r2SCANh gives ordered Cs₀.₅RbNa₁.₅P (space group R3̄m, no. 166) a calculated energy gap of 1.02 eV.
optB88-vdW predicts that Li₂AgPS₄ (space group I4̄2m, no. 121) has an atomic volume of 19.9 Å³/atom.
PBEsol gives C15 NbCo2 (space group Fd-3m) (+3% biaxial strain in the (001) plane) (remark: without LO-TO splitting) a highest phonon wavenumber at q = 0 (without LO–TO splitting) of 345 cm⁻¹.
HSE06 predicts that NbRuMo₂ (space group Imm2, no. 44) has an atomic volume of 15.4 Å³/atom.
LDA gives Zn₂GeO₄ (zinc germanate) (space group I4̄2m, no. 121) a formation energy of -1.74 eV atom⁻¹.
r²SCAN predicts that Ba₂F₂ClBr (space group P4mm, no. 99) has a calculated energy gap of 5.67 eV.
r2SCAN+D3(BJ) gives Hf₂PdAl₃ (space group R3̄m, no. 166) a calculated energy gap of 0.00 eV.
HSE06 predicts that Ba2CoAuN (space group P4/mmm) has a bulk modulus B_0 of 64 GPa.
OFR2 gives CuNi₂Co₃ (space group P4/mmm, no. 123) a density of states N(E) averaged over approximately E_F ± 0.2 eV of 0.843 states/eV per atom, a DOS spin polarization near E_F of -65.63 % and a maximum site-projected spin moment of 1.802 μB.
optB86b-vdW gives Pd₂CoAu (space group P4/mmm, no. 123) a density of states N(E) averaged over approximately E_F ± 0.2 eV of 0.914 states/eV per atom, an average band velocity magnitude at E_F of 3.395 10⁵ m/s, a DOS spin polarization near E_F of -66.48 % and a maximum site-projected spin moment of 2.002 μB.
PBEsol predicts that NaScGeBr₃Cl₃ (space group P1, no. 1) has a frequency of the lowest Γ-point optical mode (negative values denote imaginary frequencies) of 33.49 cm⁻¹, a ⟨ε_∞⟩ of 4.108 and a zero-frequency electronic refractive index (directional average) of 2.027.
HSE06 predicts that W2InGaO8 (space group Imm2) (at 4.5 GPa) has a calculated energy gap of 0.00 eV.
rVV10 predicts that ordered P₂Se₀.₅S₀.₅ (space group P1̄, no. 2) has a formation energy of -0.04 eV atom⁻¹.
r²SCAN gives ordered In₀.₂Al₀.₈P₀.₂As₀.₈ (space group R3m, no. 160) a formation energy of -0.58 eV atom⁻¹.
MACE-MPA-0 (machine-learned potential) gives ZnIrF₆ (space group R3̄, no. 148) a G_H of 20.99 GPa, a Hill-averaged Young's modulus of 49.96 GPa, a c11 of 48.05 GPa, a c12 of 0.95 GPa, a c13 of 23.97 GPa and a c33 of 69.28 GPa.
r²SCAN gives GaAsSiO (space group P4/nmm) (on the lattice of CrAsSiO) (remark: without LO-TO splitting) a highest phonon wavenumber at q = 0 (without LO–TO splitting) of 336 cm⁻¹.
HSE06 predicts that BaMgPt₂Si (space group I4̄m2, no. 119) has a bulk modulus B_0 of 76 GPa.
PBEsol predicts that Hf₂ZrGa₃Al₆ (space group Fmmm, no. 69) (biaxially strained by +0.8% in the (001) plane) has a density of states N(E) averaged over approximately E_F ± 0.4 eV of 0.313 states/eV per atom, an E_strain of 2.007 meV/atom and a mean in-plane stress σ_∥ (positive = tensile) of 2.286 GPa.
rSCAN predicts that CaLiAl (space group P6̄2m, no. 189) has a calculated energy gap of 0.00 eV.
When SnO2 (P42/mnm) is measured, the band gap is 3.5 eV (rutile). DSH predicts that rutile stannic oxide (space group P4₂/mnm, no. 136) has a calculated energy gap of 4.10 eV.
r²SCAN gives MoN (space group P63/mmc) (-1.2% biaxial strain in the (11-20) plane) a strain perpendicular to the (112̄0) plane of 0.857 %.
PBEsol+SOC gives Ni4Ag (space group C2/m) a magnetic moment of 0.47 μB per atom.
PBEsol predicts that BaHSBr (space group P6₃mc, no. 186) (in the BaHSI lattice) (remark: without LO-TO splitting) has a highest phonon wavenumber at q = 0 (without LO–TO splitting) of 2599 cm⁻¹.
HISS gives ordered Sr₀.₅Ca₀.₅Ir₂Ge₂ (space group Cmmm, no. 65) (biaxially strained by +1.5% in the (001) plane) a density of states N(E) averaged over approximately E_F ± 0.2 eV of 0.199 states/eV per atom, an E_strain of 6.762 meV/atom and a mean in-plane stress σ_∥ (positive = tensile) of 3.848 GPa.
HSE06+BSE gives ordered LiIn₀.₅Ga₀.₅O₂ (space group I4̄, no. 82) (external pressure of 12 GPa) a refractive index n at 589 nm with electron-hole interaction of 1.961.
HSE06 predicts that V4ZnAlN2 (space group P-6m2) has a formation energy of -0.78 eV atom⁻¹.
HSE06 gives Zr₂NiSi (space group P2₁/m, no. 11) (remark: without LO-TO splitting) a highest phonon wavenumber at q = 0 (without LO–TO splitting) of 353 cm⁻¹.
PBEsol+SOC gives Pt₆SnSb (space group Fm3̄m, no. 225) a density of states N(E) averaged over approximately E_F ± 0.2 eV of 0.514 states/eV per atom.
r²SCAN predicts that TiAu₂ (space group I4/mmm, no. 139) (+0.8% strain applied along the [100] axis) has a magnetic moment of 0.18 μB per atom.
DD-RSH-CAM predicts that MgPdF₆ (space group Fm3̄m, no. 225) has a calculated energy gap of 7.97 eV.
MACE-MPA-0 (machine-learned potential) predicts that NbRu (space group Cmcm) has a formation energy of -0.14 eV atom⁻¹.
SevenNet-l3i5 (machine-learned potential) gives ordered Hf₀.₂₅Zr₀.₅Ti₀.₂₅O₂ (space group I4̄2m, no. 121) (biaxially strained by -1% in the (001) plane) an atomic volume of 11.2 Å³/atom.